First-principles data

[ωB97M-V/SMD//B3LYP-D4] first transition state for Ta–O bond cleavage in TaO(OH)2-OTaO(OH)2 (Ta2O5 cluster model) by HF in water, no further explicit waters, etchant at 1 mol/L, a path on which the metal first binds the new group; at this point: Ta-F forms and H transfer: Ta-O Wiberg bond order (bond to the leaving group) = 0.78, intrinsic atomic orbital charge on the central Ta = 1.98 e, intrinsic atomic orbital charge on the leaving O = -0.82 e, Ta-F Wiberg bond order (forming bond) = 0.10